Calculated properties

Within DFT-r2SCAN, AgGeTaO5 (space group C2/c) is found to have an occupation n_4d per Ag atom of 9.9, a mean energy of the filled silver 4d states measured from the valence band edge of -1.10 eV, an occupation n_4s per Ge atom of 0.5, a mean energy of the filled germanium 4s states measured from the valence band edge of -8.32 eV, an occupation n_4p per Ge atom of 0.9 and a mean energy of the filled germanium 4p states measured from the valence band edge of -5.23 eV.